bare (110) face of tungsten, reaction Ru(tmm)(CO)3 → Ru(tmm)(CO)2* + CO* (Ru(tmm)(CO)3 = tricarbonyl(trimethylenemethane)ruthenium) at a full inhibitor layer of butanethiol (bound by BuSH → C4H9* + S* + ½ H2; 2.7 per nm²), 1.48 nm² surface unit cell
functional: rev-vdW-DF2//r²SCAN+rVV10
remark: not checked against measurements; the inhibitors move aside, over an unknown barrier
transition-state energy (relative to the separated reactants): 0.27 eV
activation barrier (from the adsorbed state): 0.78 eV
shift of the transition-state energy by the inhibitor (inhibited less uninhibited surface, each at its best site): 5.19 eV
reaction energy (from the separated reactants to the adsorbed products): -0.72 eV

amorphous Si₃N₄ with 4.3 NH₂ and 4.3 NH per 100 Å² of surface, reaction [C2H3O2]* + RuCpEt(CO)2 → [C2H3O2]Ru(C5H5)Et(CO)* + CO (RuCpEt(CO)2 = dicarbonyl(cyclopentadienyl)(ethyl)ruthenium) at a full inhibitor layer of acetic acid (bound by AcOH + NH2* → C2H3O2* + NH3; 4.3 per nm²), 1.16 nm² surface unit cell
functional: optB88-vdW//r²SCAN+rVV10
remark: not checked against measurements; from a constrained structure, not a true saddle; its edge-sharing tetrahedra may be unusually reactive; one patch of a glass that a learned potential made; the slab has a lower form
transition-state energy (relative to the separated reactants): 1.14 eV
activation barrier (from the adsorbed state): 2.18 eV